Q: What does MS2 give for Mg2HgSe2S (space group Cmc2_1)?
A: The hole effective mass (harmonic mean over directions) is 0.538 m_0.

Task: estimate the DFT (PBE) result for ε-Ag2V4O11 (space group C2/m) (+1.5% uniaxial strain along [001]) (remark: doubtful).
Answer: hole effective mass (harmonic mean over directions) 1.988 m_0

Q: What does PBE+D3(BJ) give for W3MoS4Se4 (space group P3m1) (+2.4% uniaxial strain along [1-100])?
A: The hole effective mass (harmonic mean over directions) is 0.768 m_0, the strain energy per atom is 6.548 meV atom⁻¹ and the tension-positive uniaxial stress is 4.730 GPa.

Task: estimate the rev-vdW-DF2 result for TiSiC2 (space group P3m1) (on the lattice of ZrSiC2).
Answer: hole effective mass (harmonic mean over directions) 0.773 m_0

Q: What does DFT (PBE) give for ordered Mg0.6Cd0.4O (space group I4/mmm) (+2.4% biaxial strain in the (100) plane) (remark: doubtful)?
A: The hole effective mass (harmonic mean over directions) is 0.678 m_0.

Task: estimate the WC result for fluorite cadmium difluoride (-4.5% uniaxial strain along [110]) (remark: doubtful).
Answer: hole effective mass (harmonic mean over directions) 2.171 m_0

Q: What does DFT (PBEsol) give for Hf5SiN8 (space group R-3m) (at 5 GPa) (remark: doubtful)?
A: The hole effective mass (harmonic mean over directions) is 0.596 m_0.

Q: What does DFT (PBE) give for SnTiS4 (space group P3m1) (on the lattice of SnGeS4)?
A: The hole effective mass (harmonic mean over directions) is 0.231 m_0.